Simulation summary

Crystal, Symmetry, System, Functional, Result
orthorhombic CdIn₂PdPt₂, "Cmmm, no. 65", -, "r2SCAN+rVV10, from the Fermi surface", mean intraband plasma frequency 5.74 eV
hexagonal BMg₂N₃Zn, "P6₃/mmc, no. 194", -, evGW0 from r2SCAN, minimum direct band gap (evGW0) 2.81 eV
monoclinic Bi₂ClI₅, "Cm, no. 8", -, a fit to the RPA's screening (on r2SCAN's bands), inverse screening radius 1.09 Å⁻¹
cubic LiS₂Sb, "Fd3̄m, no. 227", -, r²SCAN, mass density 3.91 g/cc; crystal binding energy relative to isolated atoms 3.23 eV per atom
rhombohedral Ga₂N₄ZnZr, "R3m, no. 160", -, HSE, calculated minimum vertical gap between the valence and conduction bands 3.22 eV
cubic As₆Ca₄Ir₇, "Im3̄m, no. 229", -, r²SCAN, net magnetic moment μ 0.00 Bohr magnetons per atom
orthorhombic Al₃AuGa₂, "Cmcm, no. 63", "wavelength: 300, thickness: 10", "PBEsol, for the best-conducting or the mean polarisation", energy of the lowest-lying plasmon mode for the most conducting or the mean polarization 14.56 eV
tetragonal Mg₂SiTe₄, "I4̄, no. 82", -, r2SCAN+rVV10, heat of formation -0.58 eV per atom
orthorhombic CCa₂, "Pnma, no. 62", -, r²SCAN, heat of formation 0.27 eV per atom
monoclinic Sr(IO₃)₂·H₂O, "C2/c, no. 15", -, r²SCAN, net magnetic moment μ 0.00 Bohr magnetons per atom
CsF5, Imm2, -, r2SCAN with independent particles and HSE06's gap, independent-particle electronic dielectric constant 3.02; Abbe number 13.1; polarization anisotropy of the absorption onset 0.03 eV; linear absorption coefficient at a wavelength of 589 nm 0.00 per μm
Rb2CaH4, I4/mmm, -, r²SCAN, net magnetic moment μ 0.00 Bohr magnetons per atom